DFT results

Crystal & Symmetry & System & Theory & Remark & Result \\
\hline
H$_2$S precursor or reactant on an unpassivated β-Ga$_2$O$_3$(010) surface & - & coverage 0.73 per nm², reacted: split into SH (on Ga) and H (on O), 1 S-H bond opened & RPBE-D3//r2SCAN+rVV10 & not checked against measurements; the surface is metastable, as it has a lower form; other products may be lower & reactive adsorption energy from the gas (negative if exothermic) -2.35 eV \\
gas-phase reaction SiMe(OH)3 → Si(OH)3 + Me & - & - & ωB97M(2)//PBE0-D3(BJ) & - & bond dissociation enthalpy at 298 K 411.8 kJ/mol \\
gaseous MoCp & - & name: (cyclopentadienyl)molybdenum & ωB97M-V//ωB97X-D3(BJ) & - & ground-state spin multiplicity 6 \\
the reactant complex of the gas-phase silylation RhCl(CO)2 + Si2H6 → Rh(SiH3)(CO)2 + SiH3Cl & - & singlet & r2SCAN-D4//ωB97X-D3(BJ) & not checked against measurements & enthalpy at 298 K relative to the separated reactants -89.6 kJ/mol \\
monoclinic ZrO$_2$ & No. 14 & As at the O position ($\mathrm{As_{O}}$), at the 4e position with 3 Zr and 1 O nearest neighbours, average bond length 2.21 Å, under the growth conditions giving the lowest formation energy, Δμ(As) = -0.21 eV, Δμ(O) = -4.39 eV vs. the elemental references & r2SCAN with HSE06 band edges & not checked against measurements & formation energy with Fermi level at valence band top (charge +3) -4.30 eV; formation energy with Fermi level at valence band top (charge +2) -1.52 eV; formation energy with Fermi level at valence band top (charge +1) 1.06 eV; formation energy with Fermi level at valence band top (charge 0) 4.55 eV; formation energy with Fermi level at valence band top (charge -1) 7.89 eV; formation energy with Fermi level in mid gap 3.51 eV \\
amorphous In-Ga-Zn oxide (In:Ga:Zn = 1:2:1) & - & Ga atom (neighbours O at 1.84, 1.89, 1.94, 2.04 and 2.04 Å; nearest metal Zn at 2.83 Å; 4.02 Å from the defect) at an O vacancy holding one H (charge 0; as H on metal; the missing O was bonded to 2 Ga and 1 Zn; nearest metals Ga at 1.6 Å, Zn at 2.1 Å, Ga at 2.3 Å, Ga at 3.1 Å and Zn at 3.1 Å) & HSE06 on r2SCAN geometries & a learned potential made the glass; this form is never the stable one in HSE06 & net s spin on the atom (in its PAW sphere) 0.001 electrons; net p spin on the atom (in its PAW sphere) 0.002 electrons; net d spin on the atom (in its PAW sphere) 0.001 electrons \\
reaction in which H$_2$O$_2$ oxidizes the Ge–Si bond of Ge(OSiH$_3$)(SiH$_3$)$_2$-SiH$_3$, a molecular model of SiGe underneath its native oxide, in water & - & 3 more waters included explicitly, 1 mol dm⁻³ etchant, oxidation proceeds stepwise & ωB97M-V/C-PCM//B3LYP-D4 & this method missed its lab check; the change with temperature is unreliable; ωB97M-V's barriers for Ge and SiGe are far above those from measured etch rates & log10 of the Eyring rate per bond in s⁻¹ (80 °C, 1 mol/L of etchant) -4.8 \\
a-In–Ga–Zn–O with cation ratio In:Ga:Zn = 3:1:1 & - & In atom (bonded to 6 O at 2.11 to 2.24 Å), sample 1, generated by quenching, no defect introduced & HSE06 on r2SCAN geometries & such values missed their lab check, which had only other elements; a learned potential made the glass & quadrupole coupling C_Q of ¹¹⁵In 125 MHz \\
hydroxylated rutile SnO$_2$(110) with 4.7 terminal OH and 4.7 bridging OH per nm², with WF$_6$ adsorbed & - & molecularly adsorbed at 0.78 per nm² & HSE06-D3//r2SCAN+rVV10 & not checked against measurements; depends on the slab's thickness & adsorption energy (negative if bound) -0.58 eV \\
AlO(ads) on Mo(321) & - & - & RPBE//rev-vdW-DF2 & the same calculation in rev-vdW-DF2 missed its lab check & formation energy (against Al(s), H2O(g) and H2(g)) -2.71 eV \\
HCHO(ads) on W(110) & - & - & detailed balance with unit sticking on rev-vdW-DF2 & this method missed its lab check on binding energies & log10 of the desorption rate constant in s⁻¹ (200 °C) -8.6; log10 of the desorption rate constant in s⁻¹ (300 °C) -4.1; log10 of the desorption rate constant in s⁻¹ (400 °C) -1.0 \\
fcc Ni & - & substitutional In atom ($\mathrm{In_{Ni}}$) & DFT (PBEsol) & - & local moment on the solute 0.0 μB; change in the total moment from the defect -2.5 μB \\